Computed values

* near-interface Ge dangling bond backed by three Ge, GeO$_2$ on Ge(001), 0.9 Å into the Ge from interface 1, total charge 0, reaction: Ge-H + NH3 → Ge-NH2 + H2: RPBE (remark: one path at one site in one model; a route with other bond changes is lower; an end point may not be fully relaxed; not checked against measurements) forward barrier height 1.78 eV, E$_a$,rev 1.65 eV
* a regular O atom near the interface of amorphous Al2O3 on SnO(001), 3.8 Å into the amorphous Al2O3 from interface 1, total charge +1, reaction: O-H → H on another O, sought towards the channel's middle: HISS (remark: one path at one site in one model; not checked against measurements) forward barrier height 0.29 eV, E$_a$,rev 2.18 eV, reaction energy, ΔE -1.89 eV
* near-interface Si dangling bond backed by three Si, HfO$_2$ on Si(001), 0.7 Å into the Si from interface 2, the lower (001) face of Si against HfO2, total charge 0, reaction: Si• + H2S → Si-SH + H: HSE06 (remark: one path at one site in one model; a route with other bond changes is lower; the released atom ends up bonded, not free; the reactants have a lower arrangement; not checked against measurements) forward barrier height 0.22 eV
* a Si dangling bond (backed by three C) near the interface of SiO2 on the polar faces of 4H-SiC, 0.8 Å into the 4H-SiC from interface 1, the Si face, (0001), of 4H-SiC against SiO2, total charge 0, reaction: Si-H → bare Si + H on a nearby anion: r2SCAN (remark: one path at one site in one model; the same calculation in HSE06 missed its lab check) forward barrier height 3.08 eV
* an As dangling bond (backed by one Al, one Ga and one In) near the interface of Al2O3 on As-terminated In0.5Ga0.5As(001), 1.0 Å into the In0.5Ga0.5As from interface 2, the lower As-terminated (001) face of In0.5Ga0.5As against Al2O3, total charge 0, reaction: As-H + NH3 → As-NH2 + H2: r2SCAN (remark: one path at one site in one model; not checked against measurements) forward barrier height 2.30 eV, E$_a$,rev 0.92 eV, reaction energy, ΔE 1.38 eV
* N dangling bond (backed by two Al and one Ga) near the interface of SiO$_2$ on the polar faces of Al$_{0.25}$Ga$_{0.75}$N, 0.8 Å into the Al0.25Ga0.75N from interface 2, the N face, (000-1), of Al0.25Ga0.75N against SiO2, total charge 0, reaction: N-H + H′2 → N-H′ + HH′: HSE06 (remark: one path at one site in one model; not checked against measurements) forward barrier height 1.55 eV, E$_a$,rev 1.55 eV, reaction energy, ΔE 0.00 eV
* a Si dangling bond (backed by three O) near the interface of nitrided SiO2 on Si0.75Ge0.25(110) strained to Si, 6.1 Å into the amorphous SiO2 from interface 1, total charge 0, reaction: Si• + HF → Si-F + H: RPBE (remark: one path at one site in one model; the released atom ends up bonded, not free; the reactants have a lower arrangement; not checked against measurements) forward barrier height 0.91 eV, reaction energy, ΔE -1.48 eV
* oxygen vacancy (V_O) in the vicinity of the Si$_4$O$_5$N$_2$/Si(001) interface, 0.3 Å into the amorphous Si4O5N2 from interface 1, total charge 0, reaction: Si-Si + H2S → Si-SH + H-Si: RPBE (remark: one path at one site in one model; not checked against measurements) forward barrier height 2.27 eV, E$_a$,rev 1.83 eV, reaction energy, ΔE 0.43 eV
* O vacancy near the HfO$_2$/SiO$_2$/Si$_{0.75}$Ge$_{0.25}$(001) interface (Si$_{0.75}$Ge$_{0.25}$ strained to Si), 0.7 Å into the amorphous SiO2 from interface 1, the upper (001) face of Si0.75Ge0.25 against SiO2, total charge 0, reaction: Si-Si + H2O → Si-OH + H-Si: RPBE (remark: one path at one site in one model; not checked against measurements) forward barrier height 0.54 eV, E$_a$,rev 1.92 eV, reaction energy, ΔE -1.38 eV
* an O vacancy near the interface of SiO2 on the polar faces of GaN, 6.1 Å into the amorphous SiO2 from interface 1, the Ga face, (0001), of GaN against SiO2, total charge 0, reaction: Si-Si + a free H atom → Si• + H-Si, or a bridge of H: HSE06 (remark: one path at one site in one model; the start is hardly a minimum; not checked against measurements) forward barrier height 0.01 eV, reaction energy, ΔE -2.02 eV
* an O vacancy near the interface of amorphous SiO2 on β-Ga2O3(-201), 5.1 Å into the amorphous SiO2 from interface 1, total charge 0, reaction: Si-Si + a free H atom → Si• + H-Si, or a bridge of H: r2SCAN+rVV10 (remark: one path at one site in one model; the start is hardly a minimum; not checked against measurements) forward barrier height 0.02 eV, reaction energy, ΔE -1.26 eV
* •Ga≡As3 defect near the HfO$_2$/GaAs(110) interface, 1.0 Å into the GaAs from interface 1, the upper (110) face of GaAs against HfO2, total charge +1, reaction: Ga-H + H on an anion → bare Ga + H2: HSE06 (remark: one path at one site in one model; the reactants have a lower arrangement; not checked against measurements) forward barrier height 0.55 eV, reaction energy, ΔE 0.20 eV
* a Si dangling bond (backed by one Ge, one O and one Si) near the interface of SiO2 on Si0.5Ge0.5(001) strained to Si, 0.7 Å into the Si0.5Ge0.5 from interface 2, total charge 0, reaction: Si• + HF → Si-F + H: r2SCAN+rVV10 (remark: one path at one site in one model; the released atom ends up bonded, not free; an end point may not be fully relaxed; the climb out of an intermediate well exceeds this barrier; more than one step, with one saddle converged; the path dips below its start; not checked against measurements) forward barrier height 0.18 eV
* a Si dangling bond (backed by two O and one Si) near the interface of SiO2 on Si(001) (model 2), 0.9 Å into the amorphous SiO2 from interface 1, total charge 0, reaction: Si-Cl + H2O → Si-OH + HCl: r2SCAN+rVV10 (remark: one path at one site in one model; not checked against measurements) forward barrier height 1.42 eV, E$_a$,rev 1.63 eV, reaction energy, ΔE -0.21 eV
* a regular Si-O bond near the interface of Al2O3 on Si(001), 0.0 Å into the Si from interface 1, the upper (001) face of Si against Al2O3, total charge 0, reaction: Si-O + HF → Si-F + H-O: r2SCAN+rVV10 (remark: one path at one site in one model; not checked against measurements) forward barrier height 2.32 eV, E$_a$,rev 0.97 eV, reaction energy, ΔE 1.35 eV
* near-interface O vacancy in Al$_2$O$_3$/GaN(0001), 2.7 Å into the amorphous Al2O3 from interface 1, the Ga face, (0001), of GaN against Al2O3, total charge +2, reaction: H in the O vacancy + H on a nearby anion → the vacancy + H2: HSE06 (remark: one path at one site in one model; not checked against measurements) forward barrier height 0.26 eV, E$_a$,rev 0.67 eV, reaction energy, ΔE -0.41 eV
* a Si dangling bond (backed by three C) near the interface of Al2O3 on 4H-SiC(0001), 0.9 Å into the 4H-SiC from interface 1, the Si face, (0001), of 4H-SiC against Al2O3, total charge -1, reaction: among the atoms of Si-H + H in a bond of the channel, a step that breaks C-H, Si-H, O-Al and Al-O and forms Si-C, Si-H, O-Al, Al-O, Al-H, Al-O, O-Al and Al-H: HSE06 (remark: one path at one site in one model; a more direct path may be much lower; more than one step, with one saddle converged; not checked against measurements) forward barrier height 1.01 eV, E$_a$,rev 3.46 eV
* an O vacancy near the interface of amorphous Al2O3 on amorphous SiO2, 0.9 Å into the amorphous SiO2 from interface 1, total charge 0, reaction: Si-Si + H2O → Si-OH + H-Si: RPBE (remark: one path at one site in one model; an end point may not be fully relaxed; more than one step, with one saddle converged; not checked against measurements) forward barrier height 1.99 eV
* regular O site near the amorphous Al$_2$O$_3$/ZnO(11$\bar{2}$0) interface, 5.3 Å into the amorphous Al2O3 from interface 2, total charge +1, reaction: among the atoms of O-H, a step that breaks O-Al, Al-O, Al-O, Al-O and O-H and forms O-H, Al-O, Al-O, Al-O, Al-O and Al-O: r2SCAN (remark: one path at one site in one model; a more direct path may be much lower; HSE06 and r2SCAN have different tops; not checked against measurements) forward barrier height 2.74 eV, E$_a$,rev 1.38 eV
* near-interface Si dangling bond backed by three Si, HfSiO$_4$ on Si(001), 0.5 Å into the Si from interface 2, the lower (001) face of Si against HfSiO4, total charge 0, reaction: Si-H + H′2 → Si-H′ + HH′: RPBE (remark: one path at one site in one model; the same calculation in HSE06 missed its lab check) forward barrier height 2.28 eV, E$_a$,rev 2.34 eV, reaction energy, ΔE -0.06 eV
* O vacancy near the amorphous HfO$_2$/amorphous SiO$_2$ interface, 1.3 Å into the amorphous HfO2 from interface 2, total charge +1, reaction: H in the O vacancy → the vacancy + H on a nearby anion: r2SCAN (remark: one path at one site in one model; not checked against measurements) forward barrier height 2.94 eV, E$_a$,rev 0.19 eV, reaction energy, ΔE 2.75 eV
* germanium dangling bond with two Ge neighbors and one O neighbor, near the interface between Ge(001) and HfO$_2$, 0.4 Å into the Ge from interface 2, the lower (001) face of Ge against HfO2, total charge 0, reaction: Ge-H + H′2 → Ge-H′ + HH′: HSE06 (remark: one path at one site in one model; an end point may not be fully relaxed; more than one step, with one saddle converged; the path dips below its start; not checked against measurements) forward barrier height 0.54 eV
* germanium dangling bond with two Ge neighbors and one O neighbor, near the interface between Ge(001) and Al$_2$O$_3$, 0.3 Å into the Ge from interface 2, the lower (001) face of Ge against Al2O3, total charge 0, reaction: Ge-H → H in one of that atom's back bonds: HSE06 (remark: one path at one site in one model; the bonds that change differ from those named; not checked against measurements) forward barrier height 1.08 eV